Calculated properties

## NiAs-type TiS, neutral sulfur vacancy (VS), 36-atom cell
PBEsol results
mean outward NN displacement Δr around the defect: 0.052 Å
maximum host-atom displacement: 0.054 Å

## ZrTiSi2 (Pmc21), neutral Ti-on-Zr antisite, 32-atom cell
PBEsol results
mean outward NN displacement Δr around the defect: -0.051 Å
maximum host-atom displacement: 0.075 Å

## rhombohedral Nb2Li16N8O (R-3, No. 148), neutral lithium vacancy (VLi) (next to 5 Li and 4 N), 27-atom cell
PBE results
mean outward NN displacement Δr around the defect: -0.070 Å
maximum host-atom displacement: 0.297 Å

## HfC (P63/mmc), neutral Hf vacancy, 32-atom cell
PBE results
mean outward NN displacement Δr around the defect: 0.145 Å
maximum host-atom displacement: 0.149 Å

## rhombohedral P4Te3 (R-3m, No. 166), neutral tellurium-on-phosphorus antisite defect (TeP) (3-fold site), 28-atom cell
PBE+D3(BJ) results
mean outward NN displacement Δr around the defect: 0.265 Å
maximum host-atom displacement: 0.438 Å

## YSc3O6 (R3), neutral Sc vacancy (site 3 of 3), 40-atom cell
PBE results
mean outward NN displacement Δr around the defect: 0.239 Å
maximum host-atom displacement: 0.378 Å

## rhombohedral GaInO3 (R32, No. 155), neutral gallium vacancy (VGa), 40-atom cell
PBEsol results
mean outward NN displacement Δr around the defect: 0.183 Å
maximum host-atom displacement: 0.225 Å

## rhombohedral Bi2Te3 (R-3m, No. 166), neutral tellurium vacancy (VTe) (3-fold site), 35-atom cell
PBE+D3(BJ) results
mean outward NN displacement Δr around the defect: -0.168 Å
maximum host-atom displacement: 0.203 Å

## Cd4HgS5 (Cm), neutral S vacancy (site 1 of 5), 30-atom cell
PBE results
mean outward NN displacement Δr around the defect: -0.256 Å
maximum host-atom displacement: 0.590 Å

## monoclinic Mo2Sn2S7Se (Pm, No. 6), neutral selenium-on-molybdenum antisite defect (SeMo) (next to 6 S), 24-atom cell
PBE+D3(BJ) results
mean outward NN displacement Δr around the defect: 0.173 Å
maximum host-atom displacement: 2.881 Å

## orthorhombic Cs3BrI2 (Cmmm, No. 65), neutral iodine vacancy (VI), 24-atom cell
PBEsol results
mean outward NN displacement Δr around the defect: -0.014 Å
maximum host-atom displacement: 0.031 Å

## face-centered cubic Pt, neutral lattice vacancy (VPt), 27-atom cell
PBEsol results
mean outward NN displacement Δr around the defect: -0.060 Å
maximum host-atom displacement: 0.060 Å

## HfZrCN (P3m1), neutral N vacancy, 36-atom cell
r2SCAN results
mean outward NN displacement Δr around the defect: 0.064 Å
maximum host-atom displacement: 0.137 Å

## W2AlN (P63/mmc), neutral W-on-Al antisite, 32-atom cell
PBEsol results
mean outward NN displacement Δr around the defect: 0.002 Å
maximum host-atom displacement: 0.057 Å

## trigonal ordered MgS0.875Se0.125 (P3m1, No. 156), neutral magnesium vacancy (VMg) (site 7 of 8), 48-atom cell
PBE results
mean outward NN displacement Δr around the defect: 0.129 Å
maximum host-atom displacement: 0.143 Å

## rhombohedral AlGa7P2As6 (R3, No. 146), neutral arsenic vacancy (VAs) (next to 1 Al and 3 Ga), 32-atom cell
PBEsol results
mean outward NN displacement Δr around the defect: -0.068 Å
maximum host-atom displacement: 0.957 Å